{"compound": "Pd2 cluster adsorbed on clean GaAs(110)", "system": "energetically preferred flat adsorption geometry", "method": "r2SCAN+rVV10", "remark": "an atom lies within the surface", "shortest Pd-Pd distance within the cluster [Å]": 2.84, "shortest distance to a surface Ga atom [Å]": 2.41, "net Bader charge on the cluster [e]": -0.62, "net Hirshfeld spin moment on the cluster [μB]": 0.0, "adhesion energy against the free cluster frozen in this shape (positive if bound) [eV]": 6.49}
{"compound": "a 4-atom Pd cluster on bare RuAl(110)", "system": "lowest heaped or upright form", "method": "PBEsol", "shortest Pd-Pd distance within the cluster [Å]": 2.59, "shortest distance to a surface Al atom [Å]": 2.40, "net Bader charge on the cluster [e]": -1.80, "net Hirshfeld spin moment on the cluster [μB]": 0.0, "adhesion energy against the free cluster frozen in this shape (positive if bound) [eV]": 8.79}